TiRb2F4Cl2 (C2/m) was studied in PBEsol, where its Debye temperature derived from elastic moduli equals 184.4 K.
ordered Ga0.75In0.25P0.75Sb0.25 (Amm2) was studied in MACE-MPA-0 (machine-learned potential), where its Debye temperature derived from elastic moduli equals 309.4 K.